MnCoSb (P4/nmm) was studied in r²SCAN, where its enthalpy of formation equals -0.2 eV atom⁻¹.
Within r²SCAN, Ba2NbSbO6 (R3) is found to have an enthalpy of formation of -2.7 eV atom⁻¹.
Within LDA, Sr5Sm2O8 (P-3m1) (compare: mixture) (remark: 4f levels left out) is found to have a V0 (LDA) of 16.22 Å³ per atom and a LDA-calculated formation enthalpy ΔHf at 0 K of -3.211 eV atom⁻¹.
Within r²SCAN, Mg3SiS4Br2 (I41/amd) is found to have a ρ of 2.67 g/cc, a decomposition energy (negative if stable) of 415 meV per atom and a cohesive energy per atom of 3.46 eV atom⁻¹.
ZrBr (R3m) was studied in PBE, where its ρ equals 5.09 g/cc, its decomposition energy (negative if stable) equals 207 meV per atom, its cohesive energy per atom equals 4.60 eV atom⁻¹ and its DOS(EF) equals 0.50 per eV per atom.
Within r²SCAN, OsIF5 (C2/m) is found to have a magnetic moment of 0.0 μ_B/atom.
Within HSE06, Lu2WO6 (P212121) is found to have a computed minimum vertical gap between the valence and conduction bands of 5.09 eV, a ρ of 9.28 g/cc and a decomposition energy (negative if stable) of 15 meV per atom.
Si2O3BrCl (P1) was studied in rev-vdW-DF2, where its volume equals 23 Å³ per atom.
CrN2 (P63/mmc) was studied in PBE, where its shear modulus G equals 234 GPa and its Young's modulus equals 564 GPa.
Within r²SCAN, MnSe2 (Pnnm) is found to have an enthalpy of formation of -0.6 eV atom⁻¹. In experiments on MnSe2 (Pa-3), the formation enthalpy is -180.5 kJ/mol (298 K).
Within PBE, CuInP2S6 (Cc) is found to have a volume of 25 Å³ per atom.
Mn4P2S (I-4m2) was studied in r2SCAN+rVV10, where its magnetic moment equals 0.0 μ_B/atom.
Within r²SCAN, LaPtAl (P21/c) is found to have a volume of 22 Å³ per atom.
Rb3Y2H8 (I4/mmm) was studied in PBE, where its volume equals 18 Å³ per atom.
Within DD-r2SCANH with spin-orbit coupling, CaAu2F12 (P-4m2) is found to have a computed E_gap of 6.4 eV.
Within r2SCAN+rVV10, Li2CdCl4 (Pc) is found to have a ρ of 2.92 g/cc, a decomposition energy (negative if stable) of 34 meV per atom and a cohesive energy per atom of 3.20 eV atom⁻¹.
inverse Heusler Ti2MnAl was studied in r²SCAN, where its volume equals 16 Å³ per atom.
BaMn(CO3)2 (P63/m) was studied in r2SCAN+rVV10, where its ρ equals 4.06 g/cc, its decomposition energy (negative if stable) equals 17 meV per atom and its cohesive energy per atom equals 5.94 eV atom⁻¹.
Within r²SCAN, Zr2FeCoIr4B2 (P4/mbm) is found to have an enthalpy of formation of -0.7 eV atom⁻¹.
Hf2BeAl3 (R-3m) was studied in r²SCAN, where its ρ equals 7.70 g/cc, its decomposition energy (negative if stable) equals -4 meV per atom, its cohesive energy per atom equals 5.00 eV atom⁻¹ and its DOS(EF) equals 0.31 per eV per atom.
Within r²SCAN, elpasolite Rb2NaYF6 (Fm-3m) is found to have a magnetic moment of 0.0 μ_B/atom.
ScInSe2 (R-3m) was studied in r2SCAN+rVV10, where its magnetic moment equals 0.0 μ_B/atom.
LiZr2N3 (C2/m) was studied in r²SCAN, where its enthalpy of formation equals -1.7 eV atom⁻¹.
Within r2SCAN+U, MnSnWO6 (P42nm) is found to have a magnetic moment of 0.6 μ_B/atom.